When an O atom (neighbours In at 2.05 Å (which has 6 O), In at 2.12 Å (6 O), In at 2.17 Å (6 O), In at 2.65 Å (5 O); 2.75 Å from the defect) at an O vacancy (charge 0; the missing O was bonded to 2 In and 1 Ga; nearest metals In at 1.6 Å, Ga at 1.7 Å, In at 2.6 Å, In at 3.3 Å and In at 3.6 Å) in amorphous In-Ga oxide (In:Ga = 2:1) (1 eV broadening, energy scale calibrated to ZnO's measured peak) is calculated with LAK with a full core hole on r2SCAN geometries (remark: such values missed their lab check; a learned potential made the glass), the photon energy at which the O K-edge absorption cross section first reaches 0.25 Mb is 531.14 eV, the E_centroid (O K-edge XAS, 528–548 eV) is 538.17 eV, the O K-edge NEXAFS peak position (1st of 3) is 533.8 eV, the energy of the 2nd of 3 peaks in the O K-edge XANES is 536.7 eV and the O K-edge absorption peak energy (3rd of 3 peaks) is 539.4 eV. When the band of the symmetric C-H stretch of CH2 bonded to C and Ir (one mode per cell) at the reacting site after the step Pt(MeCp)Me3 → C9H15Pt* + H* (Pt(MeCp)Me3 dissociates at a C-H bond of the ring's methyl) on bare Ir(111) (1.0 nm² cell) is calculated with rev-vdW-DF2 (remark: not checked against measurements; the product may have lower forms), the infrared band strength per cell for out-of-plane polarisation is 0.7 km/mol. We ran r²SCAN on substitutional gallium (Ga_Hf) near the interface in an amorphous HfO2-on-In3GaZn2O8 stack, both layers amorphous (5.8 Å into the amorphous HfO2 from interface 2, at a site bonded to 6 O, Fermi level at the VBM of amorphous In3GaZn2O8, against α-Ga and hcp Hf) (remark: one site in one model; not checked against measurements) and found that its formation energy (q = +1) is 6.10 eV, its formation energy (q = 0) is 6.71 eV and its formation energy (q = -1) is 6.97 eV. We ran rev-vdW-DF2 on the surface reaction AlCl3* → AlCl2* + Cl* over η2-CuAl(001) (Al/Cu termination, b < c < a setting) (remark: this method puts whole depositions too far uphill) and found that its reaction energy for separately adsorbed reactants and products is 0.15 eV. We ran PBEsol on r2SCAN geometries on interstitial Ge (Ge(i)) diffusion in Pd2Si (palladium silicide) (P-62m, #189) (remark: not checked against measurements) and found that its E_m along [001] is 3.26 eV, its upper limit on the migration energy for diffusion in all three dimensions is 3.97 eV and its formation energy of the highest transition state for Ge migration, referenced to bulk Ge is 3.55 eV. When Si–Si backbond rupture by NH2O⁻ in an aqueous medium at a Si(100) site modeled as SiF2-Si on an edge of a Si10 cage with H termination (1 M etchant, 3 more waters treated explicitly, associative channel) is calculated with ωB97M-V/C-PCM//B3LYP-D4 (remark: this method missed its lab check), the relative free energy ΔG of the adduct IM1 at 25 °C (separated reactants taken as zero) is -55.6 kJ mol⁻¹, the Gibbs free energy of TS2 (Si–O bond formation) relative to the separated reactants at 25 °C is -21.9 kJ mol⁻¹, the second-intermediate free energy referenced to the free reactants (adduct, 25 °C) is -29.3 kJ mol⁻¹, the relative free energy ΔG of the adduct INT3 at 25 °C with the separated reactants as reference is -60.3 kJ mol⁻¹, the ΔG(INT4) vs. separated reactants, bond cleaved and new group bound to the center, 25 °C is -68.6 kJ mol⁻¹ and the Gibbs free energy of TS5 (H transfer) relative to the separated reactants at 25 °C is -58.0 kJ mol⁻¹. When an O atom (neighbours Zn at 1.89 Å (which has 3 O), Zn at 2.07 Å (4 O), In at 2.17 Å (6 O), In at 2.26 Å (5 O); 2.56 Å from the defect) at an O vacancy (charge +2; the missing O was bonded to 1 In and 3 Zn; nearest metals Zn at 2.2 Å, Zn at 2.2 Å, In at 2.6 Å, Zn at 2.6 Å and Zn at 3.5 Å) in a-In-Zn-O (cation ratio In:Zn = 1:3) (broadening of 1 eV, energy axis shifted so the ZnO peak matches experiment) is calculated with r2SCAN with a full core hole (remark: not checked against measurements; a learned potential made the glass), the absolute height of the 1st of 3 peaks in the oxygen K-edge absorption spectrum is 1.03 Mb, the cross section at the 2nd of 3 maxima in the O K-edge NEXAFS is 0.80 Mb and the absolute height of the 3rd of 3 oxygen K-edge absorption peaks is 0.45 Mb. We ran RPBE//rev-vdW-DF2 on the reaction Ru(acac)2(CO)2* → Ru(acac)(CO)2* + acac* on Al-terminated RuAl(100) precovered with 1.9 CH3CH(CH2)CH3 per nm² (1.61 nm² cell, acac: acetylacetonate) (remark: the top lies below the separated reactants or products) and found that its barrier height from the adsorbed reactant to the transition state is -0.07 eV. When the elementary step HfNBr3* + H* → HfNBr2* + HBr* on Hf/N-terminated HfN(100) is calculated with harmonic transition-state theory on r2SCAN+rVV10//rev-vdW-DF2 (remark: the same calculation in rev-vdW-DF2 missed its lab check on barriers; freeing the products takes more than this barrier; a much lower path may exist; the path's real top is probably higher; only an estimate, as no saddle converged; a reactant or product has no intact minimum), the log10 of the forward rate constant in site⁻¹ s⁻¹ at 200 °C and unit coverages is -20.1, the log10 of the forward rate constant in site⁻¹ s⁻¹ at 300 °C and unit coverages is -14.3 and the log10 of the forward rate constant in site⁻¹ s⁻¹ at 400 °C and unit coverages is -10.2. When wurtzite ZnO alloyed with Na and Al at 25% and 25% of the cation sites, respectively (stress-free, Zn24Na12Al12O48 SQS supercell, one configuration, monodomain) is calculated with r2SCAN+rVV10 (remark: not checked against measurements), the elastic stiffness C11 is 161 GPa, the elastic stiffness C12 is 93 GPa, the elastic stiffness C13 is 84 GPa, the elastic stiffness C33 is 154 GPa and the elastic stiffness C44 is 37 GPa. We ran r2SCAN+rVV10 on the band of the Ge-Si stretch of SiH3 bonded to Ge (mixed with the motion of the slab's own bonds; one mode per cell) at the reacting site after the step SiH3CH3(g) → SiH3* + CH3* (at the two atoms of one dimer (bare Si and bare Ge)) on otherwise H-terminated Si(001)-2×1 (in-plane cell area of 2.4 nm²) (remark: not checked against measurements; the product may have lower forms; less sure, as it couples to atoms that were held) and found that its infrared band strength per cell for out-of-plane polarisation is 0.0 km/mol. When a complex of substitutional C on the B site and the B vacancy in h-boron nitride (P63/mmc, #194) (at the measured lattice, charge -1, spin 1/2, about Cs symmetry, nucleus: N with 3 B at 1.44 to 1.50 Å, 2.47 Å from the atom with the most spin) is calculated with r2SCAN on HSE06 geometries (remark: in a test radical the isotropic part was over 25% off the all-electron value), the isotropic hyperfine parameter A_iso of ¹⁴N is 9.76 MHz and the axial part b of the ¹⁴N hyperfine interaction (A∥ = a_iso + 2b) is 1.39 MHz. When Sn_Ga-doped α-Ga2O3 (R-3c) at 3.12% Ga-site occupancy (1.3×10^21 cm^-3) (neutral dopants arranged periodically, fixed undoped r2SCAN cell, without spin-orbit interaction) is calculated with r²SCAN (remark: not checked against measurements), the Fermi energy above the conduction band edge for jellium doping of the pure host to the same electron density is 1.284 eV. When interstitial Pt in α-Al2O3 (R-3c) (charge +1, spin 1/2, about C1 symmetry, nucleus: O with 4 Al at 1.86 to 1.99 Å, 2.48 Å from the atom with the most spin) is calculated with PBEsol on HSE06 geometries, the isotropic ¹⁷O hyperfine constant A_iso is 4.88 MHz, the A_dip(¹⁷O) (A∥ = A_iso + 2A_dip) is 0.50 MHz, the ¹⁷O quadrupolar coupling constant C_Q is 2.73 MHz and the net spin within the atom's Voronoi cell is -0.005 electrons. We ran harmonic transition-state theory on optB88-vdW//rev-vdW-DF2 on the reaction Co(tmeda)Cl2* → CoCl2* + tmeda* on Co/Si-terminated CoSi(100) precovered with 10.2 H per nm² (1.56 nm² cell, tmeda: tetramethylethylenediamine) (remark: the same calculation in rev-vdW-DF2 missed its lab check on clean surfaces' barriers; the barrier may be too high, as the path starts above the reactants' lowest state; only an estimate, as no saddle converged; may be too fast, as any rise to the separated fragments isn't counted) and found that its log10 of the rate constant of the forward reaction in s⁻¹ at 200 °C is 7.9, its log10 of the rate constant of the forward reaction in s⁻¹ at 300 °C is 9.4, its log10 of the rate constant of the forward reaction in s⁻¹ at 400 °C is 10.4 and its log10(s_r) at 300 °C, with s_r the reactive sticking coefficient without blocking by the layer is -0.8. When an O atom (of a hydroxyl; neighbours Zn at 2.00 Å (which has 4 O), Zn at 2.08 Å (5 O), In at 2.30 Å (6 O); H at 0.976 Å; 0.98 Å from the defect) at interstitial H (charge -1; as a hydroxyl; nearest metals Zn at 2.4 Å, Zn at 2.5 Å, In at 2.7 Å, In at 2.8 Å and In at 3.0 Å) in amorphous In-Zn oxide (In:Zn = 2:1) is calculated with r²SCAN (remark: such values missed their lab check; a learned potential made the glass; metals trap two of the electrons, and in HSE06 such forms are almost never as stable as charge +1; includes a lasting rearrangement of the glass), the oxygen-17 quadrupolar coupling C_Q is -5.89 MHz and the EFG asymmetry parameter η is 0.46. We ran HISS on O interstitial near the m-ZrO2(001)/a-SiO2 interface (3.6 Å into the monoclinic ZrO2 from interface 1, bonded to 1 O + 3 Zr at charge +2, bonded to 3 Zr at charge -2, Fermi level at the VBM of monoclinic ZrO2, against O2 molecules) (remark: one site in one model; the defect moves or rebonds away from this site; not checked against measurements) and found that its formation energy (q = 0) is 1.56 eV. We ran r²SCAN on an O atom (bonded to 2 Ga and 1 Zn; 2.92 Å from the defect) at an O vacancy holding two H (charge 0; as two H on metals; the missing O was bonded to 2 Ga and 2 Zn; nearest metals Ga at 2.2 Å, Ga at 2.4 Å, Zn at 2.5 Å, Zn at 2.6 Å and Ga at 3.6 Å) in a-Ga-Zn-O (cation ratio Ga:Zn = 2:1) (remark: not checked against measurements; a learned potential made the glass; with the core hole its sign may differ) and found that its initial-state O 1s core-level shift (CLS) from the mean O binding energy in the defect-free film is -0.76 eV and its initial-state O 1s core-level shift (CLS) from the same atom's binding energy in the pristine structure is 0.28 eV. We ran LAK on r2SCAN geometries on an O atom (bonded to 2 In and 2 Zn; 3.40 Å from the defect) at an O vacancy holding one H (charge -1; as H on metal; the missing O was bonded to 2 In and 2 Zn; nearest metals Zn at 1.8 Å, In at 2.3 Å, In at 2.4 Å, Zn at 2.7 Å and Zn at 3.6 Å) in amorphous In-Zn oxide (In:Zn = 1:5) (remark: such values missed their lab check; a learned potential made the glass; it may ionize in a larger cell; metals trap two of the electrons, and in HSE06 such forms are almost never as stable as charge +1) and found that its oxygen-17 quadrupolar coupling C_Q is 2.71 MHz. When Te on P's site next to a vacancy of P in zinc-blende GaP (F-43m) (charge +1, spin 1/2, about C1 symmetry, nucleus: Ga with 3 P at 2.36 to 2.44 Å and 1 Ga at 2.70 Å, 3.74 Å from the atom with the most spin) is calculated with HSE (remark: this charge is never the stable one; the isotropic part lacks core polarization), the isotropic hyperfine parameter a(⁶⁹Ga) is 242 MHz and the ⁶⁹Ga anisotropic hyperfine parameter b (A∥ = a + 2b) is 13.4 MHz. When the tetragonal (P42/nmc) phase of HfO2 doped with In on 6.25% of cation sites, with 1.56% of the O sites vacant for charge compensation (epitaxially strained to the (111) plane of the polar phase at +2% biaxial strain, in its own lowest-energy orientation, single Hf30In2O63 SQS) is calculated with HSE06 on r2SCAN+rVV10 geometries (remark: not checked against measurements; the tetragonal cell is distorted, and is tetragonal only on average), the offset of the highest occupied level from that of the polar Pca2_1 film, aligned at the anions is -0.01 eV and the ΔE_CBM vs polar Pca21 film (anion alignment) is 0.23 eV. When interstitial O near the interface of SiO2 on 4H-SiC(1-100) (5.5 Å into the 4H-SiC from interface 2, bonded to 1 C + 1 Si at charge 0, bonded to 4 Si at charge -2, Fermi level at the VBM of 4H-SiC, against O2 molecules) is calculated with HSE (remark: one site in one model; its depth differs with its charge; not checked against measurements), the formation energy (q = -2) is 6.32 eV. We ran r2SCAN+rVV10 with HSE06 band edges on the Pt interstitial in CdMg3Te4 (P-43m, #215) (ordered alloy, chemical potentials referenced to the elemental phases) (remark: a lower state may be missing; not checked against measurements) and found that its formation energy with the Fermi level at midgap is 1.31 eV and its lowest-formation-energy charge state at midgap is 0.00 e. We ran HSE06 ΔSCF on an O atom (bonded to 3 Hf at 2.09 to 2.11 Å; 2.2 Å into the amorphous HfO2 from the interface) in a stack of amorphous InGaZnO4 capped with amorphous HfO2 (remark: atoms' shifts narrowly missed their lab check; one small model of the interface) and found that its O 1s binding energy shift relative to the average inside the amorphous HfO2 is -0.15 eV. We ran ωB97M-V//r2SCAN+rVV10 with a CCSD(T) cluster correction on the etch step (*O)3Si(OH) + HF(g) + HF(g) → (*O)3SiF + HF(g) + H2O(g) (HF replacing OH, with a second HF as the proton's relay) on amorphous SiO2 surface with an OH density of 4.1 nm⁻² (starting geometry around one Si atom: Si-O bonds of 1.59, 1.61, 1.64 and 1.65 Å, in a cell of 1.45 nm²) (remark: r2SCAN+rVV10 missed its lab check on barriers; one patch of a glass that a learned potential made; one site of one small amorphous model; the surface is metastable, as it has a lower form) and found that its E_a from the adsorbed state is 1.38 eV, its transition state energy with respect to the separated reactants is 0.14 eV, its reverse activation energy from the adsorbed products is 1.06 eV and its E_a,overall (largest rise from any state to a later one, incl. desorption) is 1.38 eV. We ran r2SCAN with semicore states on a Zn atom (bonded to 4 O at 1.92 to 2.01 Å) in amorphous indium gallium zinc oxide with an atomic ratio of In:Ga:Zn = 5:1:6 (quenched, defect-free, sample ID 6) (remark: such values missed their lab check; a learned potential made the glass) and found that its electric quadrupole interaction constant C_Q(⁶⁷Zn) is 31.5 MHz. We ran r2SCAN with semicore states on a Ga atom (bonded to 4 O at 1.83 to 1.87 Å) in a-Ga-Zn-O (cation ratio Ga:Zn = 1:5) (quenched, defect-free, sample ID 5) (remark: such values missed their lab check; a learned potential made the glass) and found that its ⁷¹Ga quadrupolar coupling constant C_Q is -10.6 MHz. We ran HISS + one-dimensional multiphonon theory with HSE06 coupling on Pd on Ge's site in diamond-cubic Ge (Fd-3m) (net spin 1 μB at charge -1 and 0 μB at charge -2) (remark: the spin is unsure; the carrier changes its orbital on the way; from an extrapolated curve; other routes probably dominate; such values missed their lab check badly, and real capture can be far faster) and found that its direct multiphonon hole capture cross-section at 300 K, charge state -2 is 3.7e-22 cm². We ran G0W0@ωB97X-D3(BJ)//ωB97X-D3(BJ) on gaseous CrO2Cl2 (name: dichlorodioxochromium) (remark: not checked against measurements) and found that its IE of occupied level 1, numbered from the top with degenerate levels merged is 12.2 eV, its IE of occupied level 2, numbered from the top with degenerate levels merged is 12.3 eV, its IE of occupied level 3, numbered from the top with degenerate levels merged is 13.1 eV, its IE of occupied level 4, numbered from the top with degenerate levels merged is 13.3 eV, its IE of occupied level 5, numbered from the top with degenerate levels merged is 13.7 eV and its IE of occupied level 6, numbered from the top with degenerate levels merged is 14.3 eV. We ran r2SCAN+rVV10 on a bilayer of H-WSTe (S-W-Te from the bottom) on H-WSTe (Te-W-S from the bottom) in AbA AcA stacking (sites lettered from the bottom, anions in capitals) (remark: not checked against measurements) and found that its relative energy with respect to AbA BaB stacking is 73.89 meV per unit cell and its interlayer gap Δz between the interfacial atomic planes is 3.658 Å. We ran r²SCAN on an O atom (bonded to 1 In and 2 Ga; 1.79 Å from the defect) at an O vacancy holding one H (charge +1; as H on metal; the missing O was bonded to 1 In and 2 Ga; nearest metals Ga at 1.6 Å, In at 2.1 Å, Ga at 2.1 Å, In at 3.5 Å and Ga at 3.7 Å) in a-In-Ga-O (cation ratio In:Ga = 1:1) (remark: such values missed their lab check; a learned potential made the glass) and found that its oxygen-17 quadrupolar coupling C_Q is 5.75 MHz and its EFG asymmetry parameter η is 0.20. We ran r2SCAN+rVV10 on a 5-atom Ti cluster on the bare m-HfO2(-111) surface (remark: this method missed its lab check; reactions weren't searched for, so a lower one may exist) and found that its energy of a surface-bond-breaking form relative to the ground-state intact form is -0.02 eV.